Ba4Sr4Ca5 (I4/m), (101) surface, 11.0 Å film by PBEsol -> surface energy γ 0.48 J m⁻²
LaBrI2, S_Br defect in a sheet, site fraction 1/8 by HSE06 -> IP 6.93 eV
YSc3Al2N6 (C2/m), neutral V_N defect (next to 1 Al, 3 Sc and 2 Y), supercell size: 36 atoms by HSE06 -> calculated widest band gap in the vicinity of the Fermi level 0.687 eV, calculated E_LUMO − E_HOMO 0.000 eV
Ba2OsInO6 (Fm-3m), Sr_Ba defect, site fraction 1/8 by r2SCAN (remark: not the ground state) -> substitutional energy 0.17 eV
YScO4 (Cm) by r2SCAN -> calculated band gap 4.10 eV
HfPd5Cu2 (C2/m), neutral Hf vacancy, 32-atom cell by r2SCAN -> density of states N(E) averaged over approximately EF ± 0.4 eV 0.650 states/eV per atom
RhCu2Al4 (Cmmm), Ag_Cu defect, site fraction 1/8 by LDA -> density of states N(E) averaged over approximately EF ± 0.4 eV 0.231 states/eV per atom
In3Te4 (R-3m), I substituting for Te (3-fold site), 1 in 16 by LDA -> density of states N(E) averaged over approximately EF ± 0.4 eV 0.263 states/eV per atom
TiCu2 (Fd-3m), Ti-site vanadium, site fraction 1/8 by HSE06 (remark: doubtful) -> substitutional energy 0.07 eV
tetragonal Cu3AsS4, Pb_As defect, site fraction 1/4 by HSE06 -> density of states N(E) averaged over approximately EF ± 0.4 eV 0.247 states/eV per atom
ordered In0.4Ga0.6Sb (I-4m2), neutral V_In defect, supercell size: 30 atoms by HSE06 -> calculated widest band gap in the vicinity of the Fermi level 0.237 eV, calculated E_LUMO − E_HOMO 0.000 eV; vs experiment: undoped In0.4Ga0.6Sb (alloy, F-43m): band gap = 0.4 eV (polycrystal, 300 K, electrical and optical)
Sr2Sn, (001)-oriented film, thickness ≈ 10 Å, Eu substituted for the outermost Sr by HISS -> calculated band gap 0.52 eV
La2ScPt4Ga3 (P-4m2), neutral Pt vacancy (site 2 of 3), 30-atom cell by r2SCAN -> density of states N(E) averaged over approximately EF ± 0.4 eV 0.636 states/eV per atom
Fe4Pt2Pd3(100) (C2/m), thickness t = 4.0 Å by r2SCAN -> density of states N(E) averaged over approximately EF ± 0.2 eV 0.667 states/eV per atom, degree of spin polarisation around EF -51.61 %, maximum spin magnetic moment on a single atom 3.435 Bohr magnetons
VNiGa (I4mm) by HSE06 -> density of states N(E) averaged over approximately EF ± 0.2 eV 0.502 states/eV per atom, mean Fermi velocity ⟨vF⟩ 3.846 10⁵ m/s
ordered Hf1.5Zr0.5CTe (P3m1), neutral V_Zr defect, 32-atom supercell, referenced to the pure elements by PBEsol -> E_form 4.21 eV
Na2GaBO4 (I-4) by HSE06 -> calculated band gap 5.67 eV
PtZnIn (F-43m) by PET-OMAD-S (machine-learned potential) (remark: without LO-TO splitting) -> highest optical phonon frequency at Γ 160 cm^-1
Zr2Rh2In (P4/mbm), (100) surface, 3.7 Å film by PBEsol -> surface energy γ 1.93 J m⁻²
Ca2Pt3AuGe4 (P-4m2), neutral V_Ge defect (site 2 of 3), 30-atom supercell, referenced to the pure elements by r2SCAN -> E_form 1.05 eV
MnCuGa (P-6m2), (11-20) surface, 8.1 Å film by HSE06 (remark: doubtful: it includes the strain energy of another functional's geometry) -> surface energy γ 1.18 J m⁻²
Ni2Cu (I41/amd) by vdW-DF2 -> density of states N(E) averaged over approximately EF ± 0.4 eV 1.323 states/eV per atom, degree of spin polarisation around EF -42.96 %, maximum spin magnetic moment on a single atom 0.432 Bohr magnetons
ScIn4GaN6 (Cm), neutral V_In defect (site 1 of 4), 36-atom supercell, referenced to the pure elements by HSE06 -> E_form 6.32 eV
Cs2ZnF5 (P4/mmm) by PBEsol -> enthalpy of formation -2.32 eV per atom